Calculated properties

- MgAlInS4 (space group P222): TM mh* (harmonic average over directions) 1.275 mₑ, ΔE_mix vs. P-42m MgIn2S4 and P-42m MgAl2S4 -4.852 meV atom⁻¹
- orthorhombic Al3As5In2 (space group Imm2): DFT (PBEsol) mh* (harmonic average over directions) 0.151 mₑ, VRH shear modulus G 33.87 GPa, Young's modulus (Voigt–Reuss–Hill average) 86.61 GPa, νH 0.279, empirically estimated Vickers hardness 5.114 GPa
- MgCuAgHfTe4 (space group I-4): optB86b-vdW mh* (harmonic average over directions) 1.398 mₑ
- ZnBi2F8 (space group C2/m): DFT (PBEsol) mh* (harmonic average over directions) 1.525 mₑ, VRH shear modulus G 25.68 GPa, Young's modulus (Voigt–Reuss–Hill average) 68.47 GPa, νH 0.333, longitudinal acoustic velocity (polycrystalline average) 3.924 km/s
- Pb3SnO6 (space group R-3): DFT (PBEsol) mh* (harmonic average over directions) 1.566 mₑ, VRH shear modulus G 50.26 GPa, Young's modulus (Voigt–Reuss–Hill average) 130.1 GPa, elastic stiffness coefficient c11 190.5 GPa, elastic stiffness coefficient c12 97.70 GPa
- monoclinic HfMg3O8Zn3 (space group C2/m): r2SCAN+D3(BJ) (remark: doubtful) mh* (harmonic average over directions) 0.857 mₑ
- SnV2O6 (space group C2/c): r2SCAN meta-GGA mh* (harmonic average over directions) 0.411 mₑ
- tetragonal Al2MgSe4 (space group P-42m): DFT-LDA (remark: doubtful) mh* (harmonic average over directions) 0.805 mₑ